DFT results

Within GGA-PBEsol, Fe6Al3V2Si in Cmmm (remark: doubtful: the average over energy may be far from the value at the Fermi level itself, and can even change the other way) is found to have a DOS near EF (about ±0.4 eV) of 0.612 states/eV per atom.

Within HSE, Co4AgRuAl4 in P2/m is found to have a DOS near EF (about ±0.4 eV) of 0.263 states/eV per atom, a spin polarization near the Fermi level of 17.86 % and a largest single-site spin moment (m_max) of 1.942 μB.

Ti2Zr2N in P4/mmm was studied in HSE, where its DOS near EF (about ±0.4 eV) equals 0.660 states/eV per atom and its highest Γ-point phonon frequency of the simulation cell equals 515.5 cm-1.

ordered Pd5Mg0.5Zn0.5 in C2/m was studied in GGA-PBEsol, where its DOS near EF (about ±0.4 eV) equals 1.101 states/eV per atom, its G_VRH equals 57.59 GPa, its Hill-averaged Young's modulus equals 156.1 GPa, its ν (Hill average) equals 0.355, its aggregate compressional wave velocity VP equals 4.832 km s⁻¹ and its polycrystalline shear wave velocity equals 2.290 km s⁻¹.

Within rVV10, Pd3FeAg2 in P4/mmm is found to have a DOS near EF (about ±0.4 eV) of 0.670 states/eV per atom, a spin polarization near the Fermi level of -48.33 % and a largest single-site spin moment (m_max) of 3.092 μB.

Within GGA-PBEsol, Au2NaAg5 in Cmmm is found to have a DOS near EF (about ±0.4 eV) of 0.265 states/eV per atom, a G_VRH of 32.34 GPa, a Hill-averaged Young's modulus of 87.95 GPa, a highest Γ-point phonon frequency of the simulation cell of 238.9 cm-1, a ν (Hill average) of 0.360 and an aggregate compressional wave velocity VP of 3.565 km s⁻¹.

Within r²SCAN, AlB2-type hafnium diboride is found to have a DOS near EF (about ±0.4 eV) of 0.093 states/eV per atom, a ħω_p (directional average) of 4.835 eV, a bare in-plane plasma frequency ωp,ab of 4.917 eV, a Drude plasma frequency for light polarized along c of 4.667 eV, a product of resistivity and electron mean free path, averaged over directions of 21.69 10⁻¹⁶ Ω m² and an ab-plane ρ × λ of 20.97 10⁻¹⁶ Ω m².

Within GGA-PBEsol, Ru2IrZn6Pd3 in Cmmm is found to have a DOS near EF (about ±0.4 eV) of 0.686 states/eV per atom and a highest Γ-point phonon frequency of the simulation cell of 241.8 cm-1.

Within SOGGA, LaPdIn2 in Cmcm is found to have a DOS near EF (about ±0.4 eV) of 0.565 states/eV per atom.

Within WC, indium antimonide-IV in Cmcm is found to have a DOS near EF (about ±0.4 eV) of 0.380 states/eV per atom.

Within GGA-PBEsol, Co5IrNi2Si4 in I-42m is found to have a DOS near EF (about ±0.4 eV) of 1.040 states/eV per atom, a G_VRH of 63.12 GPa, a Hill-averaged Young's modulus of 172.0 GPa, a highest Γ-point phonon frequency of the simulation cell of 451.9 cm-1, an enthalpy of mixing ΔH_mix from the P-4m2 end members Ir3NiSi2 and Co3NiSi2 of 7.166 meV/atom and a ν (Hill average) of 0.362.

In3SbSeS in Cmcm was studied in TM, where its DOS near EF (about ±0.4 eV) equals 0.322 states/eV per atom.

Within HSE, BaMnNiSbAs in C2221 is found to have a DOS near EF (about ±0.4 eV) of 0.206 states/eV per atom, a spin polarization near the Fermi level of 82.45 % and a largest single-site spin moment (m_max) of 4.274 μB.

Nb3IrNi2 in P4/mmm was studied in r²SCAN, where its DOS near EF (about ±0.4 eV) equals 0.901 states/eV per atom.

Within r2SCAN+SOC, Ba3Pt3AlZn2In3 in Cm is found to have a DOS near EF (about ±0.4 eV) of 0.509 states/eV per atom.

Within GGA-PBEsol, Y2ScRh3Ni3In3 in Imm2 is found to have a DOS near EF (about ±0.4 eV) of 0.658 states/eV per atom.